Simulation summary

Q: What does HSE06 give for La2Pt3HfGe4 (space group P-4m2)?
A: The formation energy is -1.1 eV/atom.